DFT results

## monoclinic HfO2 (P21/c), S on O's site, charge +1, spin 1/2, on the O site with 3 Hf at a mean 2.08 Å, about C1 symmetry, nucleus: S with 2 O at 2.35 to 2.58 Å and 4 Hf at 2.43 to 2.89 Å, part of the defect and with the most spin
HSE06 results
remark: this charge is never the stable one; the isotropic part lacks core polarization
isotropic hyperfine parameter a for ³³S: 27.2 MHz
³³S anisotropic hf interaction constant b (A_parallel = a_iso + 2b): 59.2 MHz

## diamond cubic Si, substitutional S impurity next to a substitutional B impurity (SSi–BSi), charge 0, spin 1/2, about C3v symmetry, nucleus: S with 3 Si at 2.32 to 2.33 Å, part of the defect, 3.06 Å from the atom with the most spin
r2SCAN on HSE06 geometries results
remark: probably depends on the cell's size; the isotropic part lacks core polarization
isotropic hyperfine parameter a for ³³S: 143 MHz
³³S anisotropic hf interaction constant b (A_parallel = a_iso + 2b): -0.33 MHz